At the r2SCAN+rVV10//rev-vdW-DF2 level, SiClF* on Si-terminated Mo5Si3(110) (remark: the same calculation in rev-vdW-DF2 missed its lab check) shows a formation energy relative to HF(g), SiH4(g), HCl(g) and H2(g) of -3.11 eV.
According to transition-state theory on r2SCAN+rVV10, (ethylcyclopentadienyl)(pyrrolyl)ruthenium adsorbed on a full inhibitor layer of acetylacetone (enol) (bound by Hacac → C5H7O2* + ½ H2; 2.5 per nm²) on Ru(0001) (clean surface) (lateral cell area: 1.57 nm²) (remark: not checked against measurements; with estimated vibrations) has an E_a(molecular desorption, 250 °C) in the Arrhenius rate law of 0.82 eV, a lg(A/s⁻¹) for desorption of the undissociated molecule, T = 250 °C of 18.0, a log10 k_des (k_des in s⁻¹) for desorption of the intact molecule at 150 °C of 8.2, a log10 k_des (k_des in s⁻¹) for desorption of the intact molecule at 250 °C of 10.1 and a log10 k_des (k_des in s⁻¹) for desorption of the intact molecule at 350 °C of 11.3.
At the RPBE//rev-vdW-DF2 level, an adlayer of atomic C on Mo/Si-terminated tetragonal MoSi2(110) (1.25 nm² cell) (remark: not checked against measurements; lies above a mixture of thinner and denser layers in rev-vdW-DF2) shows an adsorbate formation energy averaged over the layer, 4.8 nm⁻², with chemical potentials set by CH4(g) and H2(g) of 2.36 eV.
At the RPBE-D3//r2SCAN+rVV10 level, SiH3(NMe2) adsorbed on fluorinated wurtzite ZnO(10-10), with 11.9 F per nm² (coverage 0.75 per nm², intact) (remark: not checked against measurements; the surface is metastable, as it has a lower form; at best metastable, as a reacted form is lower in r2SCAN+rVV10; a bond of the surface opens) shows an adsorption energy, negative when adsorption is favourable of -1.25 eV.